compound, case, method, remark, common logarithm of an upper bound on the high-pressure-limit rate constant in s⁻¹ at 200 °C, common logarithm of an upper bound on the high-pressure-limit rate constant in s⁻¹ at 300 °C, common logarithm of an upper bound on the high-pressure-limit rate constant in s⁻¹ at 400 °C
gas-phase reaction GaBr3(PMe3) → GaBr3 + PMe3, -, a collision-limit estimate on CCSD(T)//PBE0-D3(BJ), not checked against measurements, 2.4, 5.3, 7.3
gas-phase reaction Sc(allyl)3 → Sc(allyl)2 + allyl, -, a collision-limit estimate on r2SCAN-D4//PBE0-D3(BJ), not checked against measurements, -10.9, -5.7, -2.0
gas-phase reaction Sc(OSiMe3)3 → Sc(OSiMe3)2 + OSiMe3, -, a collision-limit estimate on CCSD(T)//PBE0-D3(BJ), not checked against measurements, -44.9, -33.8, -26.1
the gas-phase reaction InCl2(NiPr2) → InCl2 + NiPr2, -, a collision-limit estimate on CCSD(T)//PBE0-D3(BJ), not checked against measurements, -7.1, -2.4, 0.9
gas-phase reaction [YF3]2 → 2 YF3, -, a collision-limit estimate on r2SCAN-D4//PBE0-D3(BJ), not checked against measurements, -9.3, -4.5, -1.1
gas-phase reaction Ge(NMe2)3 → Ge(NMe2)2 + NMe2, -, a collision-limit estimate on ωB97M(2)//PBE0-D3(BJ), not checked against measurements, 7.9, 9.9, 11.2
gas-phase reaction AlCl2(dmp) → AlCl2 + dmp, dmp: 3-dimethylaminopropyl, a collision-limit estimate on ωB97M(2)//PBE0-D3(BJ), not checked against measurements, -31.0, -21.9, -15.5
gas-phase reaction GeH3(OEt) → GeH3 + OEt, -, a collision-limit estimate on CCSD(T)//PBE0-D3(BJ), not checked against measurements, -21.8, -14.7, -9.7
gas-phase reaction PtF5 → PtF4 + F, -, a collision-limit estimate on ωB97M-V//PBE0-D3(BJ), "not checked against measurements; unsure, as CCSD(T) disagrees; spin-orbit coupling is treated only roughly", 2.9, 5.3, 7.0
gas-phase reaction InH2(NEt2) → InH2 + NEt2, -, a collision-limit estimate on r2SCAN-D4//PBE0-D3(BJ), not checked against measurements, -7.8, -3.2, -0.1
gas-phase reaction Nb(SiMe3)F4 → NbF4 + SiMe3, -, a collision-limit estimate on r2SCAN-D4//PBE0-D3(BJ), not checked against measurements, -2.5, 1.2, 3.8
gas-phase reaction ZrH(OMe)3 → Zr(OMe)3 + H, -, a collision-limit estimate on r2SCAN-D4//PBE0-D3(BJ), not checked against measurements, -15.9, -10.1, -6.0
gas-phase reaction CFCl3 → CFCl2 + Cl, -, a collision-limit estimate on PBE0-D3(BJ), not checked against measurements, -15.5, -9.7, -5.6
gas-phase reaction ZnMe(CF3) → Zn(CF3) + Me, -, a collision-limit estimate on PBE0-D3(BJ), not checked against measurements, -15.0, -9.2, -5.1
gas-phase reaction Cu(dmamp)2 → Cu(dmamp) + dmamp, dmamp: 1-dimethylamino-2-methyl-2-propoxo, a collision-limit estimate on r2SCAN-D4//PBE0-D3(BJ), not checked against measurements, -18.2, -11.2, -6.3
gas-phase reaction Si(NMe2)3(OPh) → Si(NMe2)3 + OPh, -, a collision-limit estimate on ωB97M(2)//PBE0-D3(BJ), not checked against measurements, -28.6, -20.0, -13.9
gas-phase reaction [AgBr]2 → 2 AgBr, -, a collision-limit estimate on ωB97M(2)//PBE0-D3(BJ), not checked against measurements, -4.4, -0.7, 2.0
gas-phase reaction GaH2 → GaH + H, -, a collision-limit estimate on PBE0-D3(BJ), not checked against measurements, -3.3, 0.0, 2.3
gas-phase reaction [ZnBr2]2 → 2 ZnBr2, -, a collision-limit estimate on r2SCAN-D4//PBE0-D3(BJ), not checked against measurements, 6.9, 8.6, 9.8
gas-phase reaction [ZnCl(SMe)]2 → 2 ZnCl(SMe), -, a collision-limit estimate on r2SCAN-D4//PBE0-D3(BJ), not checked against measurements, 4.1, 6.8, 8.6
gas-phase reaction SiI4 → SiI3 + I, -, a collision-limit estimate on ωB97M(2)//PBE0-D3(BJ), not checked against measurements, -12.6, -7.3, -3.5
gas-phase reaction In(NCO)3 → In(NCO)2 + NCO, -, a collision-limit estimate on CCSD(T)//PBE0-D3(BJ), not checked against measurements, -19.5, -12.8, -8.1
gas-phase reaction SnH3(iBu) → SnH3 + iBu, -, a collision-limit estimate on ωB97M-V//PBE0-D3(BJ), not checked against measurements, -11.4, -6.1, -2.4
gas-phase reaction TeMe(SiMe3) → TeMe + SiMe3, -, a collision-limit estimate on r2SCAN-D4//PBE0-D3(BJ), not checked against measurements; spin-orbit coupling is treated only roughly, -10.6, -5.6, -2.0